We ran PBE0-D3(BJ)/SMD//B3LYP-D4 on the H3O⁺-assisted cleavage of the Si–N bond of Si(NH2)2(OH)-N(SiH3)2 (a Si3N4 model cluster) by H3PO4 in water (3 further explicit waters, etchant at 1 mol/L, its parts already together, associative path) (remark: this method missed its lab check; the change with temperature is unreliable; probably overstates the barrier, as another protonated group would leave first; ωB97M-V's Si-N barriers are far below those from measured etch rates) and found that its log10(k_Eyring/s⁻¹) per bond at 80 °C with 1 mol/L pre-associated etchant is 6.8 and its log10(k_Eyring/s⁻¹) per bond at 160 °C with 1 mol/L pre-associated etchant is 7.8.
We ran r²SCAN-D4/SMD//B3LYP-D4 on Ti–O bond cleavage in Ti(OH)3-OTi(OH)3 (a cluster model of TiO2) by H2SO4 in aqueous solution (3 further explicit waters, etchant at 1 mol/L, its parts already together, a path on which the metal first binds the new group) (remark: this method missed its lab check; the change with temperature is unreliable; the metal has fewer neighbors than in many solids, so may react far more easily than its film; the metal may hold too few waters; ωB97M-V's barriers on metals are below measured ones; forms with a further bridge, which can be much lower, were left out) and found that its log10(k_Eyring/s⁻¹) per bond at 80 °C with 1 mol/L pre-associated etchant is 7.2 and its log10(k_Eyring/s⁻¹) per bond at 160 °C with 1 mol/L pre-associated etchant is 8.0.
We ran PBE0-D3(BJ)/SMD//B3LYP-D4 on the Ga(OH)2(H2O)-NHGa(OH)2(H2O) + H2O2(aq) Ga-N bond-cleavage step without O-O scission, on a cluster model of GaN (3 further explicit waters, etchant at 1 mol/L, a path on which the metal first binds the new group) (remark: this method missed its lab check; the metal has fewer neighbors than in many solids, so may react far more easily than its film; the metal may hold too few waters; ωB97M-V's barriers on metals are below measured ones; forms with a further bridge, which can be much lower, were left out) and found that its log10 of the per-bond transition state theory rate in s⁻¹ at 25 °C in 1 M etchant is -0.5.
We ran ωB97M-V/C-PCM//B3LYP-D4 on the aqueous oxidation of the Si-H bond of Si(SiH3)F2-H (a cluster model of silicon) by peracetic acid with HF (3 further explicit waters, etchant at 1 mol/L, its parts already together, multistep oxidation) (remark: this method missed its lab check; the change with temperature is unreliable) and found that its log10(k_Eyring/s⁻¹) per bond at 80 °C with 1 mol/L pre-associated etchant is -1.6.
We ran r²SCAN-D4/SMD//B3LYP-D4 on the aqueous cleavage of the Si-O bond of Si(OSiH3)2(O⁻)-OSiH3 (a cluster model of SiO2 in an alkali) by F⁻ (3 further explicit waters, etchant at 1 mol/L, associative path) (remark: this method missed its lab check; the change with temperature is unreliable; a structure keeps a stray imaginary mode; continuum solvation is poor at so high a charge) and found that its log10 of the per-bond transition state theory rate in s⁻¹ at 80 °C in 1 M etchant is 1.0.
We ran LC-ωPBE-D3(BJ)/SMD//B3LYP-D4 on the aqueous cleavage of the Ge-O bond of Ge(OGeH3)2(OH)-OGeH3 (a cluster model of GeO2) by water (3 further explicit waters, in pure water, associative path) (remark: this method missed its lab check; the change with temperature is unreliable) and found that its log10 of the pseudo-first-order Eyring rate constant per bond in s⁻¹ at 80 °C in pure water is 1.1 and its log10 of the pseudo-first-order Eyring rate constant per bond in s⁻¹ at 160 °C in pure water is 1.4.
When the aqueous cleavage of the Ge-H bond of GeH2(GeH3)-H (a cluster model of germanium) by HF with H3O⁺ (3 further explicit waters, etchant at 1 mol/L, its parts already together, direct path with no adduct) is calculated with r²SCAN-D4/SMD//B3LYP-D4 (remark: this method missed its lab check; the change with temperature is unreliable; ωB97M-V's barriers for Ge and SiGe are far above those from measured etch rates), the log10(k_Eyring/s⁻¹) per bond at 80 °C with 1 mol/L pre-associated etchant is -6.5.
When the cleavage of the W–O bond by aqueous H2PO4⁻ in the WO2(OH)-OWO2OH cluster model of WO3 (3 further explicit waters, etchant at 1 mol/L, a path on which the metal first binds the new group) is calculated with r²SCAN-D4/SMD//B3LYP-D4 (remark: this method missed its lab check; the metal has fewer neighbors than in many solids, so may react far more easily than its film; the metal may hold too few waters; ωB97M-V's barriers on metals are below measured ones; forms with a further bridge, which can be much lower, were left out), the log10 of the per-bond transition state theory rate in s⁻¹ at 25 °C in 1 M etchant is 4.9.
We ran LC-ωPBE-D3(BJ)/SMD//B3LYP-D4 on cleavage of SiH2(SiH3)-H at the Si-H bond by HF in the presence of H3O⁺ in aqueous solution, as a model of silicon (3 further explicit waters, etchant at 1 mol/L, its parts already together, direct path with no adduct) (remark: this method missed its lab check; the change with temperature is unreliable) and found that its log10(k_Eyring/s⁻¹) per bond at 80 °C with 1 mol/L pre-associated etchant is -3.5.
When Ge–Si bond cleavage in GeH2(SiH3)-SiH3 (a cluster model of SiGe) by F⁻ in aqueous solution (2 further explicit waters, etchant at 1 mol/L, direct path with no adduct) is calculated with PBE0-D3(BJ)/SMD//B3LYP-D4 (remark: this method missed its lab check; the change with temperature is unreliable; ωB97M-V's barriers for Ge and SiGe are far above those from measured etch rates), the log10 of the per-bond transition state theory rate in s⁻¹ at 80 °C in 1 M etchant is -12.0.
We ran LC-ωPBE-D3(BJ)/SMD//B3LYP-D4 on the reaction of GeH(SiH3)(OH)–SiH3 (model compound for SiGe) with HF and the H3O⁺ ion that cleaves the Ge–Si linkage in water (3 further explicit waters, etchant at 1 mol/L, its parts already together, direct path with no adduct) (remark: this method missed its lab check; the change with temperature is unreliable; ωB97M-V's barriers for Ge and SiGe are far above those from measured etch rates) and found that its log10(k_Eyring/s⁻¹) per bond at 80 °C with 1 mol/L pre-associated etchant is -12.9.
When the oxidative attack of aqueous HO2⁻ on the Ge–Sn bond of the GeF3–SnH3 cluster model of GeSn (3 further explicit waters, etchant at 1 mol/L, multistep oxidation) is calculated with r²SCAN-D4/SMD//B3LYP-D4 (remark: this method missed its lab check; the change with temperature is unreliable; another path, with a much lower barrier, may be taken instead; a lower path may exist), the log10 of the per-bond transition state theory rate in s⁻¹ at 80 °C in 1 M etchant is 3.1.
We ran r²SCAN-D4/SMD//B3LYP-D4 on Ge-H scission in the SiGe cluster model Ge(SiH3)3-H by H2O, assisted by H3PO4, in water (3 further explicit waters, etchant at 1 mol/L, direct path with no adduct) (remark: this method missed its lab check; the change with temperature is unreliable; ωB97M-V's barriers for Ge and SiGe are far above those from measured etch rates) and found that its log10 of the per-bond transition state theory rate in s⁻¹ at 80 °C in 1 M etchant is -9.5 and its log10 of the per-bond transition state theory rate in s⁻¹ at 160 °C in 1 M etchant is -7.0.
When hydrolysis of Si-O in the Si(OH)2-O linkage of the Si(OH)2O(SiH2O) ring (cluster model of strained SiO2) by water with NH3 assisting, in aqueous solution (3 further explicit waters, etchant at 1 mol/L, associative path) is calculated with PBE0-D3(BJ)/SMD//B3LYP-D4 (remark: this method missed its lab check; the change with temperature is unreliable), the log10 of the per-bond transition state theory rate in s⁻¹ at 80 °C in 1 M etchant is 8.0.
We ran PBE0-D3(BJ)/SMD//B3LYP-D4 on the two-HF pathway for Si–N cleavage of the silicon nitride model cluster Si(NHSiH3)2(NH2)-NHSiH3 in water (3 further explicit waters, etchant at 1 mol/L, its parts already together, associative path) (remark: this method missed its lab check; the change with temperature is unreliable; ωB97M-V's Si-N barriers are far below those from measured etch rates) and found that its log10(k_Eyring/s⁻¹) per bond at 80 °C with 1 mol/L pre-associated etchant is 6.2.
We ran PBE0-D3(BJ)/SMD//B3LYP-D4 on the aqueous cleavage of the Si-Cl bond of Si(SiH3)3-Cl (a cluster model of silicon after a halogen's etch) by HF2⁻ (3 further explicit waters, etchant at 1 mol/L, associative path) (remark: this method missed its lab check; the change with temperature is unreliable) and found that its log10 of the per-bond transition state theory rate in s⁻¹ at 80 °C in 1 M etchant is 6.7.
When the aqueous cleavage of the Si-O bond of SiF-O at a corner of the prism Si6O9, on the edge between its two triangles, whose other corners bear H (a cluster model of SiO2) by acid hydrolysis with H3O⁺ (3 further explicit waters, etchant at 1 mol/L, associative path) is calculated with PBE0-D3(BJ)/SMD//B3LYP-D4 (remark: this method missed its lab check; the change with temperature is unreliable; a structure keeps a stray imaginary mode; probably too high, as the hydronium must stay beside the bond), the log10 of the per-bond transition state theory rate in s⁻¹ at 80 °C in 1 M etchant is -5.2 and the log10 of the per-bond transition state theory rate in s⁻¹ at 160 °C in 1 M etchant is -3.8.
When aqueous Si–O cleavage of Si(OH)2F-OH by the H3PO4/H3O⁺ pair (3 further explicit waters, etchant at 1 mol/L, its parts already together, associative path) is calculated with r²SCAN-D4/SMD//B3LYP-D4 (remark: this method missed its lab check; the change with temperature is unreliable), the log10(k_Eyring/s⁻¹) per bond at 80 °C with 1 mol/L pre-associated etchant is 4.2 and the log10(k_Eyring/s⁻¹) per bond at 160 °C with 1 mol/L pre-associated etchant is 3.8.
When Ge-Ge oxidation in GeH(GeH3)(SiH3)-GeH3 (SiGe model cluster) by H2O2(aq) (3 further explicit waters, etchant at 1 mol/L, one-step oxidation) is calculated with r²SCAN-D4/SMD//B3LYP-D4 (remark: this method missed its lab check; the change with temperature is unreliable; another saddle is lower in this method; ωB97M-V's barriers for Ge and SiGe are far above those from measured etch rates), the log10 of the per-bond transition state theory rate in s⁻¹ at 80 °C in 1 M etchant is -8.9.
We ran PBE0-D3(BJ)/SMD//B3LYP-D4 on the wet-etch scission of the Si-Si bond of the phosphorus-doped silicon model cluster SiF3-SiH2PH2 by OH⁻ (3 further explicit waters, etchant at 1 mol/L, associative path) (remark: this method missed its lab check; the change with temperature is unreliable) and found that its log10 of the per-bond transition state theory rate in s⁻¹ at 80 °C in 1 M etchant is 2.9.
We ran LC-ωPBE-D3(BJ)/SMD//B3LYP-D4 on the aqueous cleavage of the Hf-O bond of HfF3-OSi(OH)3 (a cluster model of a silicate of Hf) by HCl (3 further explicit waters, etchant at 1 mol/L, its parts already together, a path on which the metal first binds the new group) (remark: this method missed its lab check; the change with temperature is unreliable; the metal has fewer neighbors than in many solids, so may react far more easily than its film; the metal may hold too few waters; ωB97M-V's barriers on metals are below measured ones; forms with a further bridge, which can be much lower, were left out) and found that its log10(k_Eyring/s⁻¹) per bond at 80 °C with 1 mol/L pre-associated etchant is 6.5.
We ran PBE0-D3(BJ)/SMD//B3LYP-D4 on OH⁻-mediated Ge–Si bond breaking with N(CH3)4⁺ participation in the SiGe model compound GeH3-SiH3 in water (3 further explicit waters, etchant at 1 mol/L, its parts already together, direct path with no adduct) (remark: this method missed its lab check; the change with temperature is unreliable; ωB97M-V's barriers for Ge and SiGe are far above those from measured etch rates) and found that its log10(k_Eyring/s⁻¹) per bond at 80 °C with 1 mol/L pre-associated etchant is -3.9.
We ran PBE0-D3(BJ)/SMD//B3LYP-D4 on the aqueous cleavage of the Sn-O bond of Sn(OH)3-OIn(OH)2(H2O) (a cluster model of an oxide of In, Ga, Zn or Sn, such as IGZO or ITO) by H2O2 (keeping its O-O bond) (3 further explicit waters, etchant at 1 mol/L, a path on which the metal first binds the new group) (remark: this method missed its lab check; the change with temperature is unreliable; the metal has fewer neighbors than in many solids, so may react far more easily than its film; the metal may hold too few waters; ωB97M-V's barriers on metals are below measured ones; forms with a further bridge, which can be much lower, were left out) and found that its log10 of the per-bond transition state theory rate in s⁻¹ at 80 °C in 1 M etchant is 6.7.
When the acid hydrolysis of the Si–Si bond in the silicon cluster model SiH(OH)2-SiH3 by H3O⁺ in aqueous solution (3 further explicit waters, etchant at 1 mol/L, direct path with no adduct) is calculated with PBE0-D3(BJ)/SMD//B3LYP-D4 (remark: this method missed its lab check; the change with temperature is unreliable; probably too high, as the hydronium must stay beside the bond), the log10 of the per-bond transition state theory rate in s⁻¹ at 80 °C in 1 M etchant is -9.4 and the log10 of the per-bond transition state theory rate in s⁻¹ at 160 °C in 1 M etchant is -7.2.
When the aqueous oxidation of the Si-Sb bond of Si(OH)3-SbH2 (a cluster model of antimony-doped silicon) by H2O2 (3 further explicit waters, etchant at 1 mol/L, multistep oxidation) is calculated with PBE0-D3(BJ)/SMD//B3LYP-D4 (remark: this method missed its lab check; the change with temperature is unreliable), the log10 of the per-bond transition state theory rate in s⁻¹ at 80 °C in 1 M etchant is -1.2.
We ran ωB97M-V/C-PCM//B3LYP-D4 on the aqueous cleavage of the Si-N bond of SiH(OH)2-NHSiH3 (a cluster model of silicon nitride) by H2PO4⁻ (3 further explicit waters, etchant at 1 mol/L, associative path) (remark: this method missed its lab check; the change with temperature is unreliable; ωB97M-V's Si-N barriers are far below those from measured etch rates) and found that its log10 of the per-bond transition state theory rate in s⁻¹ at 80 °C in 1 M etchant is 2.5 and its log10 of the per-bond transition state theory rate in s⁻¹ at 160 °C in 1 M etchant is 2.5.
When the aqueous cleavage of the Si-O bond of Si(OH)3-OB(OH)3⁻ (a cluster model of borosilicate glass) by HO2⁻ (keeping its O-O bond) (3 further explicit waters, etchant at 1 mol/L, associative path) is calculated with ωB97M-V/C-PCM//B3LYP-D4 (remark: this method missed its lab check; the change with temperature is unreliable; continuum solvation is poor at so high a charge), the log10 of the per-bond transition state theory rate in s⁻¹ at 80 °C in 1 M etchant is 2.9.
When the Si(NH2)2(OH)-NHSiH3 + HF reaction in water (Si–N bond breaking, silicon nitride cluster model) (6 further explicit waters, etchant at 1 mol/L, associative path) is calculated with PBE0-D3(BJ)/SMD//B3LYP-D4 (remark: this method missed its lab check; the change with temperature is unreliable; probably overstates the barrier, as another protonated group would leave first; ωB97M-V's Si-N barriers are far below those from measured etch rates), the log10 of the per-bond transition state theory rate in s⁻¹ at 80 °C in 1 M etchant is 6.7.
We ran LC-ωPBE-D3(BJ)/SMD//B3LYP-D4 on water-induced Ti–N bond breaking at an oxidized titanium nitride surface under aqueous conditions (cluster model: TiF3-NH2) (3 further explicit waters, in pure water, hydrolysis) (remark: this method missed its lab check; the change with temperature is unreliable; the metal has fewer neighbors than in many solids, so may react far more easily than its film; the metal may hold too few waters; ωB97M-V's barriers on metals are below measured ones) and found that its log10 of the pseudo-first-order Eyring rate constant per bond in s⁻¹ at 80 °C in pure water is 5.4 and its log10 of the pseudo-first-order Eyring rate constant per bond in s⁻¹ at 160 °C in pure water is 6.7.
When H2O2/F⁻ oxidation of the Ge-Ge bond in Ge(GeH3)2(OH)-GeH3, a cluster model of germanium, in water (3 further explicit waters, etchant at 1 mol/L, its parts already together, multistep oxidation) is calculated with LC-ωPBE-D3(BJ)/SMD//B3LYP-D4 (remark: this method missed its lab check; the change with temperature is unreliable; ωB97M-V's barriers for Ge and SiGe are far above those from measured etch rates), the log10(k_Eyring/s⁻¹) per bond at 80 °C with 1 mol/L pre-associated etchant is -11.0.
We ran PBE0-D3(BJ)/SMD//B3LYP-D4 on the Y-O bond-breaking step in the wet etch of Y(OH)2(H2O)-OSi(OH)3 (cluster model of Y silicate) by aqueous H2O2 (O-O bond retained) (3 further explicit waters, etchant at 1 mol/L, a path on which the metal first binds the new group) (remark: this method missed its lab check; the change with temperature is unreliable; the metal has fewer neighbors than in many solids, so may react far more easily than its film; the metal may hold too few waters; ωB97M-V's barriers on metals are below measured ones; forms with a further bridge, which can be much lower, were left out) and found that its log10 of the per-bond transition state theory rate in s⁻¹ at 80 °C in 1 M etchant is 7.6.
When the aqueous cleavage of the Si-H bond of Si-H on the dimer of a nine-atom cage cut from Si(100) and capped with H (a cluster model of silicon) by F⁻ with NH4⁺ (3 further explicit waters, etchant at 1 mol/L, its parts already together, associative path) is calculated with PBE0-D3(BJ)/SMD//B3LYP-D4 (remark: this method missed its lab check; the change with temperature is unreliable), the log10(k_Eyring/s⁻¹) per bond at 80 °C with 1 mol/L pre-associated etchant is -5.6.